Simulation summary

When Hg<sub>5</sub>Se<sub>2</sub>Te<sub>3</sub> (No. 44) is calculated with r2SCAN, the volume is 33 Å³/atom.
We ran r2SCAN on Pb substituting for As (next to 2 Si) in Ba3Si2As4 (C2/c) (1 in 16) and found that its net spin moment of the cell is 1 μB and its largest spin moment on one atom is 0.225 μB.
We ran PBEsol on Co<sub>5</sub>Al (No. 189) and found that its density of states within about 0.4 eV of the Fermi level is 1.175 states/eV per atom, its spin polarisation near the Fermi level is -54.32 % and its largest spin moment on one atom is 1.414 μB.
When a neutral Mg-on-Zn antisite in Mg3ZnO4 (Imm2) (32-atom cell, from the pure elements) is calculated with HSE06, the formation energy is -2.5 eV.
We ran LDA on the (110) surface of GaAlNAs (P2221) (3.6 Å film) and found that its electron affinity is 3.4 eV.
We ran r2SCAN on Ti<sub>8</sub>MnWCo<sub>2</sub> (No. 12) and found that its density is 6.943 g/cm³, its mean distance to the nearest neighbour is 2.570 Å, its lattice constant a is 8.614 Å, its lattice constant b is 8.637 Å, its lattice constant c is 5.213 Å and its β of the conventional cell is 114.2 °.
We ran LDA on the (001) surface of RuCoAl (Cmcm) (8.5 Å film) and found that its magnetic moment is 0.6 μB/atom.
When substitutional platinum on the silicon site (Pt<sub>Si</sub>) (12-fold site) in C49 TiSi<sub>2</sub> (1 in 20) is calculated with LDA (remark: doubtful: it includes the strain energy of another functional's geometry), the substitution energy is 0.1 eV.
We ran r2SCAN on the (010) surface plane of AgAlS<sub>2</sub> (No. 33) (15.7 Å film) and found that its ionization potential is 6.3 eV.
When Zr2S3Se (Pmn21) is calculated with HSE06+D3, the volume is 24 Å³/atom.
When substitutional germanium on the indium site (Ge<sub>In</sub>) (site 1 of 3) in Pt<sub>3</sub>In<sub>2</sub> (No. 194) (1 in 16) is calculated with mBEEF, the density of states within about 0.4 eV of the Fermi level is 0.209 states/eV per atom.
We ran rVV10 on substitutional lead on the gallium site (Pb<sub>Ga</sub>) in InGaSSe (No. 12) (1 in 6) (remark: doubtful: the moment doesn't fit the electron count, so bands are partly filled on this k-mesh) and found that its net spin moment of the cell is 0.844 μB and its largest spin moment on one atom is 0.134 μB.
When substitutional palladium on the iridium site (Pd<sub>Ir</sub>) (site 3 of 4) in Hf<sub>2</sub>ZrIr<sub>9</sub> (No. 123) (11.1% Pd) is calculated with SCAN, the density of states within about 0.4 eV of the Fermi level is 0.655 states/eV per atom.
When SrCaSn (No. 216) is calculated with SCAN (remark: doubtful), the hole mass (harmonic mean over directions) is 0.564 m_e.
When a neutral Ba vacancy in BaCa2LaNi (P4/mmm) (30-atom cell, from the pure elements) is calculated with BLYP (remark: doubtful: it includes the strain energy of another functional's geometry), the formation energy is 0.8 eV.
We ran r²SCAN+SOC on a neutral vacant silicon site (Va<sub>Si</sub>) in Y<sub>2</sub>Cu<sub>3</sub>Si (No. 69) (36-atom cell) and found that its density of states within about 0.4 eV of the Fermi level is 0.585 states/eV per atom.
We ran rVV10 on a free-standing 2D crystal of SnAt<sub>2</sub> (No. 186) (1 layer) and found that its hole mass (harmonic mean over directions) is 0.789 m_e.
When substitutional aluminum on the indium site (Al<sub>In</sub>) (site 4 of 5) in In<sub>5</sub>Ga<sub>2</sub>Te<sub>5</sub>Se<sub>2</sub> (No. 8) (1 in 15) is calculated with SOGGA, the density of states within about 0.4 eV of the Fermi level is 0.404 states/eV per atom.
We ran HSEsol on Ti<sub>3</sub>V<sub>2</sub>C<sub>5</sub> (No. 12) and found that its volume is 9 Å³/atom.
When a thin (100)-oriented layer of RuB<sub>2</sub> (about 10 Å thick, with Ir for the outermost Ru) is calculated with PBEsol, the density of states within about 0.2 eV of the Fermi level is 0.266 states/eV per atom.
We ran HSE06 on a neutral vacant phosphorus site (Va<sub>P</sub>) (4-fold site) in Sr<sub>3</sub>Ag<sub>2</sub>Zn<sub>2</sub>P<sub>4</sub> (No. 164) (33-atom cell, from the pure elements) (remark: doubtful: it includes the strain energy of another functional's geometry) and found that its formation energy is 3.3 eV.
We ran PBEsol on CaMg<sub>2</sub>CdTe<sub>2</sub>Se<sub>2</sub> (No. 139) and found that its bulk modulus is 54 GPa.
We ran PET-OMat-S (machine-learned potential) on AuCuSn<sub>3</sub> (No. 2) and found that its volume is 22 Å³/atom.
When the (11-20) surface of Pb2SnSSe2 (P-3m1) (4.2 Å film) is calculated with SG4 (remark: doubtful: it includes the strain energy of another functional's geometry), the surface energy is 0.2 J/m2.